NiTbGe3(010) surface [Cmmm], terminated by 2 Ge over Ni / r2SCAN meta-GGA / electron work function 5.26 eV
ZnHgMg2Se4 [I-42m], Fe atom occupying a Mg lattice site / r2SCAN+rVV10 with HSE06 band edges / no. of unpaired electrons for defect charge +1 5 / no. of unpaired electrons for defect charge 0 4
Ag2SrBa(100) surface [Amm2], terminated by half a layer of SrAg over BaAg / r2SCAN meta-GGA / electron work function 2.90 eV
HgCdTe (Hg fraction 0.629) [F-43m], configurationally random alloy / r2SCAN+rVV10 / formation energy per atom -0.29 eV per atom
InFeO2Cl2 [Pmm2] / r2SCAN+U+rVV10 / Fe–O nearest-neighbor distance 2.02 Å / In–O nearest-neighbor distance 2.08 Å / Fe–Cl nearest-neighbor distance 2.40 Å / In–Cl nearest-neighbor distance 2.50 Å
beta-tricalcium dinitride, H in an interstitial position / r2SCAN with HSE06 band edges / (+/-) thermodynamic transition level above the valence band edge 1.58 eV / (+/-) thermodynamic transition level below the conduction band edge 0.14 eV
columbite-type tin(IV) oxide, S atom occupying an O lattice site / DD-RSH-CAM (remark: further charges may be stable) / (4+/2+) thermodynamic transition level above the valence band edge 2.39 eV / (4+/2+) thermodynamic transition level below the conduction band edge 1.92 eV / (2+/0) thermodynamic transition level above the valence band edge 2.84 eV / (2+/0) thermodynamic transition level below the conduction band edge 1.47 eV
TiSe2O6 [P21/c], Ga atom occupying a Ti lattice site / r2SCAN with HSE06 band edges / (0/-) thermodynamic transition level above the valence band edge 0.90 eV / (0/-) thermodynamic transition level below the conduction band edge 3.13 eV
Al4SiO8 [C2/m], vacancy on the Si sublattice, in the growth that favours it most / r2SCAN with HSE06 band edges (remark: further charges may be stable) / formation energy (EF = Eg/2) 4.34 eV
Ag2TeS3 [Cc], Sr atom occupying an Ag lattice site, site 4a at 0.0 0.28 0.46 / r2SCAN with HSE06 band edges / 0–0 transition energy for hole capture starting from charge state -1 1.39 eV / reorganization energy for hole capture by the q = -1 defect 0.32 eV / avg. phonon energy (h⁺ capture at q = -1) 19 meV / lower bound to the Huang-Rhys S factor for hole capture at a centre in charge state -1 16.2 / classical barrier ΔEb for non-radiative hole capture in the -1 charge state 0.91 eV / PL peak position for radiative hole capture by the -1 charge state 1.07 eV
Al2YGe2 [P-3m1], neutral vacancy on the Ge sublattice, Ge-rich / r2SCAN meta-GGA / formation energy 1.24 eV
Ba4Al5 [P63/mmc], (10-10) surface, ending in Al over half a plane of Ba and Ba2Al2 / r2SCAN meta-GGA / outward shift δz of outer Al atoms with respect to mid-slab -0.09 Å
CdDyCsTe3(010) surface [Cmcm], terminated by half a layer of Cs over 2 Te, from the bulk band edges / HSE06 hybrid DFT (remark: 4f levels left out) / VBM depth below vacuum 3.04 eV
Al2MgSi2(10-11) surface [P-3m1], terminated by Al over Si / r2SCAN meta-GGA / outward shift δz of outer Al atoms with respect to mid-slab -0.28 Å
CuInTe2 [I-42d], N on Te's site / r2SCAN+rVV10 with HSE06 band edges / (0/-) thermodynamic transition level above the valence band edge 0.04 eV / (0/-) thermodynamic transition level below the conduction band edge 0.98 eV
ScBiS3(001) surface [P21/m], terminated by S over Bi, from the bulk band edges / r2SCAN+rVV10 / electron affinity χ 4.64 eV
Sr3TeS2 [Immm], Li atom occupying a Sr lattice site, site 2a at 0 0 0, in the growth that favours it most / r2SCAN+rVV10 with HSE06 band edges (remark: further charges may be stable) / E_f(q = 0, EF = E_VBM) 1.26 eV / E_f(q = -1, EF = E_VBM) 1.60 eV
rutile chromium(IV) oxide(301) surface, terminated by O over Cr / r2SCAN meta-GGA / surface energy 1.09 J/m2
Bi2Fr3Cl9 [P-3m1], neutral vacancy on the Bi sublattice, Bi-rich / r2SCAN+rVV10 (remark: ends as Cl on Bi's site beside a vacancy of Cl) / defect formation energy (no ionic relaxation) 7.51 eV / change in net magnetisation 1 μB
Ta3InO9(10-2) surface [P21/m], terminated by 2 O over 2 O and O / r2SCAN meta-GGA / E − E_VBM of occupied surface states 0.60 eV / mean tensile surface stress (τ11 + τ22)/2 -0.1 N/m
SnSe5(001) surface [C2/m], terminated by Se over Se and Se and, on the other side, terminated by Se over Sn / r2SCAN+rVV10 / average surface energy of the two slab faces 0.27 J/m2 / E − E_VBM of occupied surface states 0.41 eV / mean direction-averaged surface stress (tensile positive) -1.4 N/m
m-zirconium(IV) oxide, vacancy on the Zr sublattice / HSE06 hybrid DFT (remark: the host may rearrange around v_Zr(0); v_Zr can rearrange into a lower defect) / net spin magnetic moment ms at defect charge 0 0 μB
Td-tungsten(IV) telluride, Al as a dilute alloying solute / r2SCAN+rVV10 (remark: it replaces W; with a chemical potential of -0.34 eV for the replaced atom) / impurity solution energy relative to its pure element 0.41 eV
V2O9Se2 [P21/c], F atom occupying an O lattice site, site 4e at 0.06 0.54 0.84 / r2SCAN+rVV10 with HSE06 band edges (remark: further charges may be stable) / (+/0) thermodynamic transition level above the valence band edge 2.60 eV / (+/0) thermodynamic transition level below the conduction band edge 0.70 eV